Simulation summary

When an O atom (neighbours Ga at 1.96 Å (which has 4 O), Ga at 1.97 Å (4 O), Zn at 2.07 Å (3 O), Zn at 2.07 Å (4 O); 1.94 Å from the defect) at an O vacancy holding one H (charge +1; as H on metal; the missing O was bonded to 1 In, 1 Ga and 1 Zn; nearest metals Zn at 1.8 Å, Ga at 2.2 Å, In at 2.2 Å, Ga at 3.2 Å and Zn at 3.7 Å) in low-density amorphous InGaZnO4 (4.75 g/cm³) is calculated with HSE06 ΔSCF on r2SCAN geometries (remark: not checked against measurements; a learned potential made the glass; without the cell's charged background, about 0.2 eV higher per unit of positive charge), the XPS chemical shift ΔE_b of the O 1s level relative to its mean in the defect-free film is 0.87 eV.